Calculated properties

Hg$_{4}$BeSe$_{5}$ in I$\bar{4}$, no. 82, Na at an interstitial site ($\mathrm{Na_{i}}$) / the study of a defect (r2SCAN+rVV10, against HSE06's band edges) / defect formation energy for a midgap Fermi level, minimized over the allowed atomic chemical potentials -0.06 eV / energy to form the interstitial from its elemental reservoir at a mid-gap Fermi level -1.84 eV
Mg5Te4Se in P3m1, P on Se's site / the study of a defect (r2SCAN+rVV10, against HSE06's band edges, with one trapped carrier's self-interaction removed) / defect formation energy for a midgap Fermi level, minimized over the allowed atomic chemical potentials 0.66 eV
B1 PbSe, C at an interstitial site ($\mathrm{C_{i}}$) / the study of a defect (r2SCAN+rVV10, against HSE06's band edges) / defect formation energy for a midgap Fermi level, minimized over the allowed atomic chemical potentials 4.80 eV / energy to form the interstitial from its elemental reservoir at a mid-gap Fermi level 4.80 eV
ZnIn$_{2}$SnO$_{6}$ in R3, no. 146, substitutional Ni on the In site ($\mathrm{Ni_{In}}$) / the study of a defect (r2SCAN, against HSE06's band edges) / defect formation energy for a midgap Fermi level, minimized over the allowed atomic chemical potentials 0.96 eV
orthorhombic ZnGeN$_{2}$ in Pna2$_{1}$, no. 33, Li at an interstitial site ($\mathrm{Li_{i}}$) / the study of a defect (r2SCAN, against HSE06's band edges) / defect formation energy for a midgap Fermi level, minimized over the allowed atomic chemical potentials 0.95 eV / energy to form the interstitial from its elemental reservoir at a mid-gap Fermi level 0.02 eV
GaAl7O12 in R-3, interstitial Mn / the study of a defect (r2SCAN, against HSE06's band edges) / defect formation energy for a midgap Fermi level, minimized over the allowed atomic chemical potentials 5.26 eV / energy to form the interstitial from its elemental reservoir at a mid-gap Fermi level 4.54 eV
Bi$_{3}$O$_{2}$Se$_{3}$ in I4/mmm, no. 139, Co at an interstitial site ($\mathrm{Co_{i}}$) / the study of a defect (r2SCAN+rVV10, against HSE06's band edges) / defect formation energy for a midgap Fermi level, minimized over the allowed atomic chemical potentials 1.35 eV / energy to form the interstitial from its elemental reservoir at a mid-gap Fermi level 0.26 eV
BaBi$_{2}$O$_{6}$ in P$\bar{3}$1m, no. 162, substitutional Li on the Bi site ($\mathrm{Li_{Bi}}$) / the study of a defect (r2SCAN, against HSE06's band edges) / defect formation energy for a midgap Fermi level, minimized over the allowed atomic chemical potentials 2.71 eV
ordered ZnTe$_{0.8}$Se$_{0.2}$ in P3m1, no. 156, substitutional Tl on the Zn site ($\mathrm{Tl_{Zn}}$) / the study of a defect (r2SCAN+rVV10, against HSE06's band edges) / defect formation energy for a midgap Fermi level, minimized over the allowed atomic chemical potentials 0.70 eV
Ba$_{4}$Ti$_{3}$O$_{10}$ in Fmm2, no. 42, O interstitial ($\mathrm{O_{i}}$) / the study of a defect (r2SCAN, against HSE06's band edges) / defect formation energy for a midgap Fermi level, minimized over the allowed atomic chemical potentials 2.01 eV / energy to form the interstitial from its elemental reservoir at a mid-gap Fermi level 0.91 eV
CdBe$_{2}$Se$_{3}$ in Fdd2, no. 43, Al at an interstitial site ($\mathrm{Al_{i}}$) / the study of a defect (r2SCAN, against HSE06's band edges) / defect formation energy for a midgap Fermi level, minimized over the allowed atomic chemical potentials 3.56 eV / energy to form the interstitial from its elemental reservoir at a mid-gap Fermi level 3.21 eV
zinc-blende MgSe in F$\bar{4}$3m, no. 216, substitutional Ru on the Mg site ($\mathrm{Ru_{Mg}}$) / the study of a defect (r2SCAN+rVV10, against HSE06's band edges) / defect formation energy for a midgap Fermi level, minimized over the allowed atomic chemical potentials 2.74 eV
Lu$_{3}$Ga$_{5}$O$_{12}$ in Ia$\bar{3}$d, no. 230, Cu at an interstitial site ($\mathrm{Cu_{i}}$) / the study of a defect (r2SCAN, against HSE06's band edges) / defect formation energy for a midgap Fermi level, minimized over the allowed atomic chemical potentials 3.19 eV / Cu_i formation energy (E$_{F}$ at midgap, elemental Cu reference) 3.19 eV
wurtzite-derived ZnTiN$_{2}$, substitutional In on the Ti site ($\mathrm{In_{Ti}}$) / the study of a defect (r2SCAN, against HSE06's band edges) / defect formation energy for a midgap Fermi level, minimized over the allowed atomic chemical potentials 1.05 eV
Ag2GeO3 in P212121, interstitial S / the study of a defect (r2SCAN, against HSE06's band edges) / defect formation energy for a midgap Fermi level, minimized over the allowed atomic chemical potentials 7.19 eV / energy to form the interstitial from its elemental reservoir at a mid-gap Fermi level 1.58 eV
Hf$_{7}$SiO$_{16}$ in P1, no. 1, substitutional Bi on the Hf site ($\mathrm{Bi_{Hf}}$) / the study of a defect (r2SCAN, against HSE06's band edges) / defect formation energy for a midgap Fermi level, minimized over the allowed atomic chemical potentials 0.47 eV